First-principles data

With GGA-PBEsol, we obtain for tetragonal gallium antimonide (P4_2/mnm, No. 136) an energy difference ΔE with respect to the zincblende phase of 81.34 meV/atom.

With PET-OMAD-S (machine-learned potential), we obtain for rock-salt boron phosphide an energy difference ΔE with respect to the zincblende phase of 934.6 meV/atom.

Calculations on 2H-gallium phosphide with CAM-B3LYP (remark: doubtful: it includes the strain energy of another functional's geometry) yield an energy difference ΔE with respect to the zincblende phase of 26.82 meV/atom.

With RPA@r²SCAN, we obtain for WZ indium phosphide an energy difference ΔE with respect to the zincblende phase of 3.32 meV/atom.